Computed values

| Compound | Space group | Case | Theory | ²⁷Al CQ [MHz] | Site spin magnetisation (Voronoi-cell integration) [electrons] |
|---|---|---|---|---|---|
| wurtzite AlN | P6₃mc | B-N pair (B_{Al}–Nᵢ), charge 0, spin 1/2, about Cs symmetry, nucleus: Al with 5 N at 1.92 to 2.07 Å, 2.07 Å from the atom with the most spin | PBEsol on HSE06 geometries | 1.86 | -0.001 |